First-principles data

r2SCAN+rVV10 gives the (100) surface of GeS (space group P4/nmm) (ending in GeS over GeS) a mean of the two principal surface stresses (tension positive) of 1.5 N/m. DFT-r2SCAN gives the (100) surface of CuAuF4 (space group P-1) (ending in half a plane of Cu over F) an E − E_VBM of occupied surface states of 0.38 eV and a mean of the two principal surface stresses (tension positive) of -0.3 N/m. r2SCAN+rVV10 with HSE06 band edges gives N replacing Se in Cd₃BeSe₄ (space group #215) (defect formation energy minimized over growth conditions) (remark: further charges may be stable) an E_f(q = +1, EF = E_VBM) of 3.87 eV, an E_f(q = 0, EF = E_VBM) of 3.82 eV and an E_f(q = -1, EF = E_VBM) of 4.09 eV. r2SCAN with HSE06 band edges predicts that S replacing Se in Ag₂PSe₃ (space group #19) (4a site, fractional coordinates 0.24, 0.2, 0.79, growth limit where the defect forms most readily) (remark: further charges may be stable) has a defect formation energy with EF halfway between the VBM and CBM of 0.05 eV.